DFT results

At the r2SCAN level, TaH3As2O9 (Cc) shows a magnetic moment of 0.00 μB/atom.
According to HSE06, Cs2PtP2 (Cmcm, No. 63) has a theoretical least direct gap of 1.90 eV.
According to DD-r²SCANH with spin-orbit coupling, RbLaSe2 (R-3m, No. 166) has an excess of the least direct gap over the band gap by DD-r2SCANH of 0.39 eV.
At the r2SCAN level, chalcopyrite CaGeN2 shows a volume of 13.1 Å³/atom.
According to HSE06, CaGeTe2 (R-3m, No. 166) has a theoretical least direct gap of 2.08 eV.
According to r²SCAN+rVV10, LiSm3SiS7 (P63) has a formation energy of -1.97 eV/atom.
At the r2SCAN level, CaAlH (P4/nmm) shows a magnetic moment of 0.00 μB/atom.
According to r2SCAN, CaPb2O3 (I4/mmm, No. 139) has a formation energy of -1.77 eV/atom.
At the r2SCAN level, SrCaPt (Pnma) shows a density of 6.30 g/cm³, an energy above competing phases of -9 meV/atom, a cohesive energy of 3.96 eV/atom and a states at Fermi level of 0.29 per eV per atom.
According to r2SCAN, Ti20Al12N13 (P3m1) has a ratio of the middle to the lowest plasma frequency of 12.1.
At the HSE06 level, In6MoO12 (R-3) shows a theoretical least direct gap of 3.72 eV.
At the HSE06 level, K4OI2 (I4/mmm, No. 139) shows a theoretical least direct gap of 2.53 eV.
At the r2SCAN level, Tl2I3Br (P4/mmm, No. 123) shows an electronic permittivity of 6.25.
At the r²SCAN, from the optical spectrum level, YNi2Ge2 (I4/mmm, No. 139) shows a plasma energy of the free electrons of 4.97 eV.
At the r2SCAN level, KAcZr2O6 (Cm, No. 8) shows a formation energy of -3.48 eV/atom.
At the r2SCAN level, K3NbO4 (Pmn21, No. 31) shows a hydrostatic piezoelectric coefficient of 11.8 pC/N, a least principal strain coefficient in a field along the polar axis of -20.5 pC/N, a largest piezoelectric shear coefficient of 56.1 pC/N and a largest coupling of a shear thickness vibration of 29.5 %.
According to r2SCAN, Sc2UO6 (P-31m, No. 162) has a density of 6.26 g/cm³, an energy above competing phases of 64 meV/atom and a cohesive energy of 6.95 eV/atom.
According to r²SCAN+rVV10, RbLiCl2 (I-42d, No. 122) has a density of 2.61 g/cm³, an energy above competing phases of 39 meV/atom and a cohesive energy of 3.44 eV/atom.
At the r²SCAN+rVV10 level, LuThSb2Te2 (P4mm, No. 99) shows a formation energy of -1.20 eV/atom.
According to PBE, Sr2Se (P4/nmm) has a magnetic moment of 0.00 μB/atom.
According to PBEsol, NdPtSb (P63mc, No. 186) has a formation energy of -1.11 eV/atom.
At the r²SCAN+rVV10 level, Ag2CdTeI2 (Pmn21, No. 31) shows a formation energy of -0.34 eV/atom.
At the r²SCAN+rVV10 level, VO2F (Ima2, No. 46) shows a formation energy of -2.67 eV/atom.
According to HSE06+D3, BaSi4H2 (P-3m1, No. 164) has a volume of 18.9 Å³/atom.
At the r²SCAN, for the best-conducting or the mean polarisation level, CaYAl4 (F-43m) (remark: above a zero of ε1 at 1.50 eV that is too damped to count) shows an energy of the lowest plasmon for the best-conducting or the mean polarisation of 13.88 eV.
At the r²SCAN+rVV10 level, ScCuSi (Pnma) shows a mean absorption of a small sphere in water from 700 to 1350 nm of 4.6 μm² per μm³ and a mean absorption of a small sphere in water from 400 to 700 nm of 14.7 μm² per μm³.
At the r²SCAN+rVV10 level, Ra2Pt2I (P63/mmc, No. 194) shows a formation energy of -1.16 eV/atom.
At the r2SCAN level, Ca3Sc2Ti3O12 (R3, No. 146) shows a density of 3.79 g/cm³, an energy above competing phases of 88 meV/atom and a cohesive energy of 6.58 eV/atom.
According to r²SCAN+rVV10, LiInI (C2/m) has a formation energy of -0.82 eV/atom.
At the r²SCAN+rVV10 level, TlPbTe2Cl2 (P-1, No. 2) shows a volume of 30.3 Å³/atom.
At the PBEsol, harmonic level, RbPH2 (P21/m, No. 11) (element: Rb) shows a frequency of the lowest optical phonon at the zone's centre by PBEsol (negative if imaginary) of 37 cm⁻¹, a highest phonon at Γ without the LO shift by PBEsol of 2257 cm⁻¹, a lowest phonon among the waves that double the cell (negative if imaginary) by PBEsol of 22 cm⁻¹, a most imaginary phonon (negative, or 0 if there is none) by PBEsol of 0 cm⁻¹, a top of the phonon spectrum by PBEsol of 2262 cm⁻¹ and a mean phonon frequency by PBEsol of 571 cm⁻¹.
According to r2SCAN, PtSc2N2 (I4/mmm, No. 139) has a resistivity at 300 K of a square wire 8 nm wide in r2SCAN of 19.1 μΩ cm.